Within MACE-MPA-0 (machine-learned potential), Sn₃CGe₂ [I-4m2, no. 119] (remark: without LO-TO splitting) is found to have a highest-frequency Γ mode without LO–TO splitting of 396 cm^-1.
Within HSE03, Pt₂Cd₃ [P-3m1, no. 164] (remark: without LO-TO splitting) is found to have a highest-frequency Γ mode without LO–TO splitting of 173 cm^-1.
Zr₂WAu [Fm-3m, no. 225] was studied in r2SCAN meta-GGA (remark: without LO-TO splitting), where its highest-frequency Γ mode without LO–TO splitting equals 198 cm^-1.
Ga₃AlNAs₃ [Pm, no. 6] (+1% equibiaxial strain in (001), other strain components zero) was studied in GFN1-xTB (tight binding) (remark: without LO-TO splitting), where its highest-frequency Γ mode without LO–TO splitting equals 363 cm^-1.